Calculated properties

We ran r2SCANh+SOC on Sc4TlIn3Se8 (R-3m) and found that its computed band-gap energy is 0.7 eV.
When substitutional Pb on the Cr site (next to 2 Br and 4 Te) in a sheet of Cr2Te2BrI (1 in 12) is calculated with DFT (PBEsol), the length of lattice vector a is 3.841 Å, the lattice parameter b is 5.358 Å, the thickness d from the bottommost to the topmost atom is 6.468 Å, the mean dopant–neighbour distance over the 6 closest atoms is 3.106 Å and the relative variation of the area per atom is 1.850 %.
When the (110) surface of ScCrO4 (I4_1/amd, no. 141) (4.8 Å film) is calculated with HSE06 hybrid DFT, the computed band-gap energy is 2.4 eV.
When a neutral O interstitial in PtPbAsO6 (P312) (27-atom cell, from the pure elements) is calculated with r2SCAN meta-GGA, the formation energy E_f is 1.6 eV.
When FeIr3Ag2Rh10 (P4mm, no. 99) (middle pair) is calculated with DFT (PBEsol) (remark: doubtful), the net spin magnetization integrated over the cell is 4.206 μ_B.
When the (10-10) surface of Sc3IrGa2Al3 (P-62m) (5.7 Å film) is calculated with DFT (PBEsol), the computed band-gap energy is 0.0 eV.
When substitutional Si on the Ga site in L12 Fe3Ga (1 in 8) is calculated with r2SCAN meta-GGA, the density of states within about 0.4 eV of the Fermi energy is 0.429 states/eV per atom, the spin polarisation of the electronic states near the Fermi level is -34.11 %, the net spin magnetization integrated over the cell is 57.69 μ_B and the largest atomic spin magnetic moment is 2.590 μ_B.
We ran GAM on the (010) surface of Zn3SeTe2 (Cc) (18.8 Å film) and found that its VBM depth below vacuum is 5.2 eV.